r²SCAN run on NaSc₂S₃ (space group P6₃/mmc, #194), (10-10) surface finished: vacuum work function = 2.8 eV
r²SCAN run on Ti4TaOs (space group C2/m), (101) surface finished: vacuum work function = 3.6 eV
r2SCAN+rVV10 run on RaY₂O₂ (space group I4/mmm, #139), (1 0 2) surface finished: vacuum work function = 2.7 eV
r²SCAN run on CaPr2Sn2 (space group P4/mbm), (310) surface finished: vacuum work function = 3.3 eV
r²SCAN run on RhSb2 (space group P21/c), (11-1) surface finished: vacuum work function = 4.5 eV
r²SCAN run on V₄SiC₂ (space group Cmcm, #63), (1 3 0) surface finished: vacuum work function = 4.5 eV
r²SCAN run on Pr₂Ga₂Ge (space group Immm, #71), (1 0 1) surface finished: vacuum work function = 2.7 eV
r2SCAN+rVV10 run on ZrW7 (space group P4/mmm), (111) surface finished: vacuum work function = 4.3 eV
r2SCAN+D4 run on Sb4Se2S (space group R-3m), (11-23) surface finished: vacuum work function = 4.2 eV
r2SCAN+rVV10 run on Er₂GaS (space group Cmcm, #63), (1 0 1) surface finished: vacuum work function = 3.4 eV
r²SCAN run on V6AlGe (space group Pm-3), (211) surface finished: vacuum work function = 4.0 eV
r²SCAN run on Sc₈TiN₆ (space group R-3, #148), (2-1-13) surface finished: vacuum work function = 3.0 eV
r²SCAN run on LaAu₂Zn₃ (space group P6/mmm, #191), (20-21) surface finished: vacuum work function = 3.6 eV
r²SCAN run on Ba₁₀Bi₄O₃ (space group I4/mmm, #139), (1 0 3) surface finished: vacuum work function = 2.2 eV
PBEsol run on ordered Hf₀.₈Zr₀.₂N (space group I4/m, #87), (1 0 0) surface finished: vacuum work function = 2.5 eV
r²SCAN run on SrNiIn4 (space group Cmcm), (150) surface, no spin finished: vacuum work function = 3.6 eV
r²SCAN run on ZrTi₂Ni (space group Cmcm, #63), (1 1 2) surface, spin polarization neglected finished: vacuum work function = 4.0 eV
r²SCAN run on Ti₄Os₅Al (space group P4/mmm, #123), (1 0 5) surface finished: vacuum work function = 4.8 eV
r²SCAN run on Ca₄Ni₂RuC₅ (space group C2/m, #12), (0 0 1) surface finished: vacuum work function = 2.2 eV
r²SCAN run on NbAu (space group P4/nmm, #129), (1 1 0) surface finished: vacuum work function = 4.7 eV
PBEsol run on La₂Te (space group I4/mmm, #139), (0 0 1) surface finished: vacuum work function = 2.3 eV
r²SCAN run on Mg2ZrCu (space group P4/nmm), (001) surface finished: vacuum work function = 3.9 eV
r²SCAN run on SmAuGa (space group Pnma), (201) surface finished: vacuum work function = 3.4 eV
r2SCAN+rVV10 run on Ba₃ScTe₅ (space group P6₃/mcm, #193), (10-10) surface finished: vacuum work function = 2.5 eV